Simulation summary

gaseous InCl(NMe2)2, name: chlorobis(dimethylamido)indium
functional: binary-encounter-Bethe (BEB) theory on G0W0 levels//ωB97X-D3(BJ)
remark: not checked against measurements
electron-impact total ionization cross section (TICS) at 10 eV: 0.529 Å²
electron-impact total ionization cross section (TICS) at 12 eV: 1.48 Å²
electron-impact total ionization cross section (TICS) at 15 eV: 4.01 Å²
electron-impact total ionization cross section (TICS) at 20 eV: 9.41 Å²
electron-impact total ionization cross section (TICS) at 30 eV: 17.1 Å²
electron-impact total ionization cross section (TICS) at 50 eV: 23.6 Å²

adsorbate-free W (110) facet, surface W atom (bonded to 10 W, and to C of the adsorbate; 0.1 Å above the adsorbate-free surface's top heavy atom; one of 2 alike) beside the adsorbed product of the step Ni(CO)4 → Ni(CO)3* + CO*, at a coverage of 0.88/nm²
functional: PBEsol ΔSCF on r2SCAN+rVV10 geometries
remark: its lab check passed, but had no case like this; the product may have lower forms
W 4f7/2 BE (vs. EF, one-point calibration to experiment): 31.29 eV
W 4f7/2 binding energy shift relative to the substrate peak: -0.10 eV

freestanding (101)-oriented Hf0.5Zr0.5O2 thin film 8 cation layers thick, cut from the ferroelectric orthorhombic Pca2_1 phase, alternating hafnium and zirconium planes, polar along c, oxygen atoms added in peroxide form, 1 for every 37 Å² of each face
functional: HSE06 on r2SCAN+rVV10 geometries
remark: not checked against measurements; includes the effect of the field from its faces' net charge; the bare film is only metastable; it may have no barrier to the lower form; only metastable
energy of the peroxide-bearing film minus that of the bare film and the O2 consumed, per added O: -0.185 eV

Si–Si bond of the Si cluster SiH2(OH)–SiH3 oxidized by aqueous CH3C(O)OOH in the presence of HF, 3 more explicit waters, c(etchant) = 1 mol/L, etchant preassembled, oxidation in multiple steps
functional: ωB97M-V/SMD//B3LYP-D4
remark: this method missed its lab check
electronic energy of the reactant complex relative to the isolated reactants: -35.8 kJ/mol
electronic energy of TS1 (Si–O bond formation and H transfer) relative to the separated reactants: 11.2 kJ/mol
electronic energy change on forming the intermediate adduct from the isolated reactants: 8.7 kJ/mol
electronic energy of the second transition state relative to the separated reactants (Si-O forms, Si-Si breaks, O-O breaks and 3 H transfers): 28.6 kJ/mol
electronic energy of the post-reaction complex with respect to the separated reactants: -585.1 kJ/mol

the gas-phase ligand exchange TiHI3 + BH3 → TiH2I2 + BH2I
functional: collision-limit rate theory on ωB97M-V//ωB97X-D3(BJ)
remark: not checked against measurements; no saddle was found, and the real rate may be far lower; the pair may be trapped as a complex
log₁₀ of the upper-bound fraction of reactive collisions at 100 °C (infinite-pressure limit): -13.8
log₁₀ of the upper-bound fraction of reactive collisions at 200 °C (infinite-pressure limit): -10.6
log₁₀ of the upper-bound fraction of reactive collisions at 300 °C (infinite-pressure limit): -8.5
log₁₀ of the upper-bound fraction of reactive collisions at 400 °C (infinite-pressure limit): -7.0

rutile SnO2 (P42/mnm), Zn on Sn's site, charge -1, spin 1/2, about Cs symmetry, nucleus: Sn with 6 O at 2.06 to 2.07 Å, 4.8 Å from the atom with the most spin, mean of 2 alike
functional: r2SCAN on HSE06 geometries
remark: the isotropic part lacks core polarization
isotropic ¹¹⁹Sn hyperfine coupling constant A_iso: 22.1 MHz
anisotropic ¹¹⁹Sn hyperfine coupling constant b (A∥ = a + 2b): -0.52 MHz

ZrB2 (P6/mmm), Zn on Zr's site, rich limits set by the pure elements or spontaneous vacancies, ignoring other compounds
functional: r2SCAN meta-GGA
remark: not checked against measurements; may not be converged with the cell's size
solution energy of Zn under Zr-rich conditions, relative to bulk Zn: 4.65 eV
solution energy of Zn under B-rich conditions, relative to bulk Zn: 1.45 eV

clean Si(001) 2×1, reaction PH3(g) → PH2* + H* (dissociative adsorption) at neighbouring atoms of two dimers in one row (bare Ge and bare Ge), 2.36 nm² supercell
functional: transition-state theory on HSE06-D3(BJ)//r2SCAN+rVV10
remark: r2SCAN+rVV10 missed its lab check on barriers; a state with two lone dangling bonds may have a lower, spin-polarized form
lg(r/s⁻¹) per free surface site, gas → TS, 1 Torr, 600 °C: 4.7
lg(r/s⁻¹) per free surface site, gas → TS, 1 Torr, 800 °C: 4.4
lg(r/s⁻¹) per free surface site, gas → TS, 1 Torr, 1000 °C: 4.1

the aqueous cleavage of the Si-N bond of Si(NHSiH3)2F-NHSiH3 (a cluster model of silicon nitride) by water (helped by acetic acid), 3 further explicit waters, etchant at 1 mol/L, associative path
functional: LC-ωPBE-D3(BJ)/SMD//B3LYP-D4
remark: this method missed its lab check; the change with temperature is unreliable; ωB97M-V's Si-N barriers are far below those from measured etch rates
lg(k/s⁻¹) per bond from Eyring theory at 80 °C and c(etchant) = 1 mol/L: 4.7

Mo-doped Zn2SnO4 (P4122), 12.5% Mo_Zn, 3.1×10²¹ cm⁻³, supercell with periodic neutral dopants, first shell 6 O, lattice vectors of the undoped host (r2SCAN)
functional: r2SCAN meta-GGA
remark: the same calculation in HSE06 missed its lab check
Δm*_opt/m*_opt due to SOC (rigid-band undoped host, same electron count): 0.0 %

gaseous W(CO)4(PMe3), name: tetracarbonyl(trimethylphosphine)tungsten
functional: ωB97M-V//ωB97X-D3(BJ)
excess-electron orbital RMS radius (optimised anion): 2.2 angstrom

H-precovered Ge0.875Sn0.125(001)-(2×1), reaction site excepted, under −1.9% epitaxial strain to match Ge, reaction SiH2Cl2(g) → SiH2Cl* + Cl* (dissociative adsorption) at the two atoms of one dimer (bare Ge and bare Ge), 2.56 nm² supercell
functional: r2SCAN+rVV10
remark: one random arrangement of the alloy
ZPE(TS) − ZPE(adsorbed state): -0.01 eV
ΔZPE of the transition state relative to the separated reactants: 0.01 eV
zero-point vibrational energy (ZPVE) correction to the adsorption energy of the reactant before it reacts: 0.01 eV
difference in zero-point energy between the product and the separated reactants (product minus reactants): 0.01 eV